OFR2 gives TiWVC₃ (P3m1, #156) ((10-10) biaxial strain, ε = +0.5%) an electronic density of states near the Fermi level (within about 0.2 eV) of 0.491 states/eV per atom.
PBEsol+U gives Ti₂Fe₃P₂ (R3m, #160) (remark: without LO-TO splitting) a highest-frequency Γ mode without LO–TO splitting of 386 cm-1.
r2SCAN+D3(BJ)-ATM predicts that YZr₂N₃ (P-3m1, #164) has an electronic density of states near the Fermi level (within about 0.2 eV) of 0.259 states/eV per atom.
LDA+SOC predicts that Rh₃P₃I₅Br (P31m, #157) has a calculated band-gap energy of 0.00 eV.